BiSb<sub>3</sub>Ti<sub>4</sub> [R3, No. 146]; LDA; density of states within about 0.4 eV of the Fermi level 0.679 states/eV per atom
Co<sub>6</sub>Si<sub>4</sub>Zr [P-6m2, No. 187], V<sub>Si</sub><sup>0</sup> (9-fold site), periodic cell with 33 atoms; MVS; density of states within about 0.4 eV of the Fermi level 0.894 states/eV per atom
Sn<sub>3</sub>Y<sub>4</sub> [I-43d, No. 220], V<sub>Y</sub><sup>0</sup>, periodic cell with 28 atoms; r2SCAN+SOC; density of states within about 0.4 eV of the Fermi level 0.466 states/eV per atom
Ta4V2C3 [P3m1], Nb substituting for Ta (site 3 of 4), 1 in 16; r2SCAN+rVV10; density of states within about 0.4 eV of the Fermi level 0.367 states/eV per atom
FeGe<sub>2</sub> [I4/mcm, No. 140]; HSE06; density of states within about 0.4 eV of the Fermi level 0.259 states/eV per atom; spin polarisation near the Fermi level 22.78 %; largest spin moment on one atom 2.687 μB [experiment: ordered moment = 1 μB (for Fe, 4.2 K, approximate)]
InMgNSc<sub>2</sub> [P4/mmm, No. 123]; PBEsol; density of states within about 0.4 eV of the Fermi level 0.273 states/eV per atom
AsCuMg [P3m1, No. 156]; TM (remark: doubtful: the average over energy may be far from the value at the Fermi level itself, and can even change the other way); density of states within about 0.4 eV of the Fermi level 0.151 states/eV per atom
Ge<sub>6</sub>Ir<sub>7</sub>Sc<sub>4</sub> [Im-3m, No. 229]; OFR2; density of states within about 0.4 eV of the Fermi level 0.384 states/eV per atom
C<sub>2</sub>N<sub>5</sub>Ti<sub>7</sub> [R-3m, No. 166], O<sub>N</sub> (site 2 of 3), 20% O-doped; r2SCAN; density of states within about 0.4 eV of the Fermi level 0.426 states/eV per atom
Sr3Ta4O12 [Im-3], Zr substituting for Sr, 1 in 6; PBEsol; density of states within about 0.4 eV of the Fermi level 0.281 states/eV per atom
AgBaMg<sub>2</sub>Si [I4mm, No. 107], Si<sub>Mg</sub><sup>0</sup>, periodic cell with 25 atoms; r2SCAN+SOC; density of states within about 0.4 eV of the Fermi level 0.394 states/eV per atom
Ni<sub>3</sub>Sn [I4/mmm, No. 139]; PBEsol; density of states within about 0.4 eV of the Fermi level 0.943 states/eV per atom
AlGa<sub>3</sub>In<sub>4</sub>Se<sub>8</sub> [P-42m, No. 111], Hg<sub>In</sub>, 1 of 8 replaced; MN15-L; density of states within about 0.4 eV of the Fermi level 0.173 states/eV per atom
B<sub>3</sub>ReU [P6<sub>3</sub>/mmc, No. 194], Zr<sub>U</sub>, 1 of 6 replaced; TM; density of states within about 0.4 eV of the Fermi level 0.555 states/eV per atom
MoVS3Se [Pm]; BEEF-vdW; density of states within about 0.4 eV of the Fermi level 0.559 states/eV per atom
Co<sub>5</sub>Fe<sub>3</sub> [I4/mmm, No. 139]; HISS; density of states within about 0.4 eV of the Fermi level 0.226 states/eV per atom; spin polarisation near the Fermi level -10.60 %; largest spin moment on one atom 3.360 μB
InB3P2As2 [Amm2], Cd substituting for In, 25% Cd; PBEsol+D3(BJ); density of states within about 0.4 eV of the Fermi level 0.093 states/eV per atom
FePd<sub>6</sub>Zn<sub>5</sub> [C2/m, No. 12], Pd<sub>Zn</sub><sup>0</sup> (next to 2 Fe, 8 Pd and 2 Zn), periodic cell with 24 atoms; r2SCAN; density of states within about 0.4 eV of the Fermi level 0.325 states/eV per atom; spin polarisation near the Fermi level -29.12 %; net spin moment of the cell 7.581 μB; largest spin moment on one atom 3.441 μB
TaW<sub>2</sub> [I4/mmm, No. 139], V<sub>W</sub><sup>0</sup>, periodic cell with 27 atoms; PBEsol; density of states within about 0.4 eV of the Fermi level 0.522 states/eV per atom
AlBaIrSr [Cm, No. 8]; HSE06; density of states within about 0.4 eV of the Fermi level 0.645 states/eV per atom
FeMn2S4 [Cm]; SOGGA; density of states within about 0.4 eV of the Fermi level 0.707 states/eV per atom; largest spin moment on one atom 3.390 μB
BIr<sub>6</sub>Ti<sub>2</sub> [Fm-3m, No. 225], Nb<sub>Ti</sub>, 1 of 8 replaced; optB88-vdW; density of states within about 0.4 eV of the Fermi level 0.437 states/eV per atom
Ta7NbN4 [P3m1], O substituting for N (site 4 of 4), 1 in 16; PBEsol; density of states within about 0.4 eV of the Fermi level 0.412 states/eV per atom
In<sub>2</sub>Pd<sub>9</sub>Sb [P4/mmm, No. 123]; r2SCAN; density of states within about 0.4 eV of the Fermi level 0.564 states/eV per atom
Y2AuZn7 [P-4m2]; SG4; density of states within about 0.4 eV of the Fermi level 0.529 states/eV per atom
CN<sub>2</sub>TiZr<sub>2</sub> [P3m1, No. 156], Ta<sub>Zr</sub> (next to 3 C and 3 N), 1 of 8 replaced; r2SCAN; density of states within about 0.4 eV of the Fermi level 0.328 states/eV per atom
1T-TiTe2 [P-3m1]; vdW-DF3-opt1; density of states within about 0.4 eV of the Fermi level 0.532 states/eV per atom
CuSe<sub>4</sub>Ta<sub>4</sub>Te<sub>4</sub> [I-4m2, No. 119], Nb<sub>Ta</sub>, 1 of 8 replaced; PBEsol; density of states within about 0.4 eV of the Fermi level 0.628 states/eV per atom
Pt5Al [Cmmm], Ni substituting for Pt (site 1 of 3), 1 in 30; PBEsol; density of states within about 0.4 eV of the Fermi level 0.729 states/eV per atom; spin polarisation near the Fermi level -2.87 %; net spin moment of the cell 1.094 μB; largest spin moment on one atom 0.489 μB
Ga<sub>3</sub>RuSr<sub>2</sub> [P6<sub>3</sub>/mmc, No. 194], V<sub>Sr</sub><sup>0</sup>, periodic cell with 36 atoms; optB88-vdW; density of states within about 0.4 eV of the Fermi level 0.595 states/eV per atom
ClH<sub>2</sub>O<sub>2</sub>Yb [P2<sub>1</sub>/m, No. 11], Se<sub>Cl</sub>, 1 of 4 replaced; PBEsol; density of states within about 0.4 eV of the Fermi level 2.854 states/eV per atom
Ag<sub>8</sub>Ba<sub>3</sub>Ga<sub>3</sub> [P-1, No. 2]; HISS; density of states within about 0.4 eV of the Fermi level 0.418 states/eV per atom